Calculated properties

* trigonal Ti₂Ta₃Mo₄ [#164], (112̄0) facet: RPBE adsorption energy of CO by RPBE -1.952 eV
* tetragonal MgGa₂SiN₄ [#121]: DD-r²SCANH with spin-orbit coupling computed band gap 4.91 eV
* tetragonal CaZrV₂O₈ [#119]: an optimally tuned hybrid with spin-orbit coupling computed band gap 4.48 eV
* Ag2MgGeTe4 [I-42m]: HSE06 hybrid DFT net magnetic moment 0.00 μB per atom